Calculated properties

Ti3TaN in Pm-3m; r²SCAN; formation energy: -0.80 eV per atom
Zr5Si4 in P4_12_12; r²SCAN; shear modulus: 89 GPa; Young's modulus: 220 GPa
SrAlGeH in P3m1; r²SCAN; formation energy: -0.61 eV per atom
Sr2TcO4 in I4/mmm; r²SCAN; volume: 13.9 Å³ per atom